| compound | system | functional | remark | result |
|---|---|---|---|---|
| fluorinated monoclinic HfO2(001), with 7.6 bridging F per nm² | O atom (bonded to H and C; donating an H bond to O) of intact adsorbed acetic acid, coverage 0.95 per nm² | PBEsol ΔSCF on r²SCAN+rVV10 geometries | its lab check passed, but had no case like this; one of several forms of this termination; the surface is metastable, as it has a lower form | O 1s BE (vs. E$_{vac}$ of the adsorbate-free surface, one-point calibration to experiment) 539.22 eV; O 1s BE shift from the substrate signal 2.70 eV |
| amorphous InGaZnO_x (In/Ga/Zn molar ratio 3/2/1) | O atom (bonded to 3 In; 3.25 Å from the defect) at interstitial H (charge +1; as a hydroxyl; nearest metals Ga at 2.5 Å, In at 2.6 Å, In at 2.8 Å, In at 3.1 Å and In at 3.3 Å) | DFT (r2SCAN) | such values missed their lab check; a learned potential made the glass | ¹⁷O quadrupolar coupling constant C_Q 5.77 MHz; electric field gradient asymmetry parameter 0.42 |
| GaAs | silver-on-gallium substitution (AgGa), charge -1, spin 1/2, about C1 symmetry, nucleus: As with 3 Ga at 2.42 to 2.44 Å and 1 Ag at 2.55 Å, with the most spin | PBEsol on HSE06 geometries | sensitive to the k-mesh; rough, as it's sensitive to the k-mesh | ⁷⁵As nuclear quadrupole coupling constant 17.1 MHz |
| gas-phase reaction Ir(CH$_3$O)$_2$F$_4$ + CH$_3$OH → Ir(CH$_3$O)$_3$F$_3$ + HF | - | ωB97X-D3(BJ) | - | 298 K reaction entropy at 1 bar -19.1 J/(mol K); ΣZPE(products) − ΣZPE(reactants) -3.8 kJ mol⁻¹ |
| unmodified ZrO$_2$(001) in the monoclinic phase | ordered monolayer of C6H6O (R-OH → RO* + H*, R = phenyl, H* on a surface anion), surface density 3.73 molecules per nm², 1 in each cell | optB88-vdW on rev-vdW-DF2 geometries | this kind of calculation missed its lab check; such changes were mostly too negative; the surface may rebuild to a lower form | coating-induced work function change Δφ from the vacuum level shift under flat-band conditions -0.74 eV |
| amorphous Ga-Zn oxide (Ga:Zn = 1:1) | Ga atom (with a share of the trapped electrons; neighbours O at 1.87, 1.93 and 1.97 Å; nearest metal Ga at 2.58 Å; 2.96 Å from the defect) at interstitial H (charge -1; as a hydroxyl; nearest metals Zn at 2.6 Å, Ga at 2.6 Å, Zn at 2.7 Å, Zn at 2.8 Å and Ga at 2.9 Å) | r²SCAN ΔSCF | not checked against measurements; a learned potential made the glass; metals trap two of the electrons; without the cell's charged background, about 0.2 eV higher per unit of positive charge | Ga 2p XPS binding energy shift vs. the mean over Ga atoms in the defect-free film -0.32 eV |
| grain-boundary diffusion of S in the Σ9 (114)[1-10] symmetric tilt boundary of bcc Mo | - | DFT (r2SCAN) | this method missed its lab check; may depend on the cell's width | Q along [22-1] (formation + migration) 3.12 eV; activation energy in the easiest direction minus the bulk value -1.57 eV; minimum Q$_{gb}$ plus segregation energy, relative to lattice diffusion -4.41 eV |
| amorphous In-Zn oxide (In:Zn = 1:3) | Zn atom (bonded to 4 O and 1 H; to 5 O without the defect; 2.13 Å from the defect) at an O vacancy holding two H (charge 0; as two H on metals; the missing O was bonded to 1 In and 3 Zn; nearest metals In at 2.0 Å, Zn at 2.1 Å, Zn at 2.1 Å, Zn at 2.3 Å and In at 3.3 Å) | DFT (r2SCAN) | such values missed their lab check; a learned potential made the glass | C_Q(⁶⁷Zn) -19.1 MHz; electric field gradient asymmetry parameter 0.61 |